Computed values

Compound  Case  Method  Remark  Result
the aqueous cleavage of the Ge-H bond of GeH(SiH3)2-H (a cluster model of SiGe) by acid hydrolysis with H3O⁺  3 further explicit waters, etchant at 1 mol/L, direct path with no adduct  ωB97M-V/SMD//B3LYP-D4  this method missed its lab check; ωB97M-V's barriers for Ge and SiGe are far above those from measured etch rates  overall free-energy barrier ΔG‡ (25 °C, largest climb from the reactants or any earlier minimum) 148.3 kJ/mol; log₁₀(k_TST/s⁻¹) per bond (25 °C, [etchant] = 1 M) -13.2; log10 of the dilute-limit bimolecular TST rate constant per bond in M⁻¹ s⁻¹ at 25 °C -13.2
gas-phase oxidative addition Ru(chd)(CO)2 + HF → RuH(chd)F(CO)2  chd: 1,3-cyclohexadiene  transition-state theory with Eckart tunneling on PBE0-D3(BJ)//ωB97X-D3(BJ)  the same calculation in ωB97M-V missed its lab check on rates; may be far slower at low pressure  decadic logarithm of the reaction rate constant in cm³ per molecule per second at 100 °C in the high-pressure limit -25.5; decadic logarithm of the reaction rate constant in cm³ per molecule per second at 200 °C in the high-pressure limit -22.9; decadic logarithm of the reaction rate constant in cm³ per molecule per second at 300 °C in the high-pressure limit -21.2; decadic logarithm of the reaction rate constant in cm³ per molecule per second at 400 °C in the high-pressure limit -20.0
cubic calcium difluoride  V_{Ca}-F_{i} complex, most stable geometry for each charge state  r2SCAN  not checked against measurements  relaxation volume of the defect with charge 0 10.2 Å3
OH/H co-terminated Si(100)-(2×1), one of each per dimer, OH aligned on one side of the row  one impact of a neutral 25 eV Ar atom, normally incident, aim offset 0.1 Å from the highest Si atom, line passing H (2.0 Å above the top) at 0.97 Å and O (1.5 Å above the top) at 0.73 Å, slab 0 K, depth origin at the host's highest atom, increasing downward, negative above  r2SCAN molecular dynamics  one trajectory, not a mean  projectile depth at 1.2 fs -4.85 Å; projectile depth at 7.1 fs -4.21 Å; projectile depth at 13 fs -3.56 Å; projectile depth at 20.3 fs -2.85 Å; projectile depth at 21.4 fs -2.76 Å; projectile depth at 29.2 fs -2.24 Å